Computed values

formula  space group  theory  σ_abs/V for a small spherical nanoparticle in water at λ = 400–700 nm [μm²/μm³]  σ_abs/V for a small spherical nanoparticle in water at λ = 700–1350 nm [μm²/μm³]
Au2AsTe  #8  r²SCAN+rVV10  13  6.2